{"compound": "Sc3TlB", "space_group": "Pm-3m", "method": "LDA", "incompressibility [GPa]": 88}